Simulation summary

## Al(C2H5)(acac) adsorbed on Al/Cu-terminated θ-CuAl2(101), acac: acetylacetonate
rev-vdW-DF2 results
shortest bond from adsorbate Al to surface Cu: 2.41 Å
shortest bond from adsorbate Al to surface Al: 2.96 Å
shortest bond from adsorbate C to surface Al: 2.11 Å
shortest bond from adsorbate O to surface Al: 1.92 Å
Al-C bond length within the adsorbate: 1.96 Å
longest C-C bond length within the adsorbate: 1.54 Å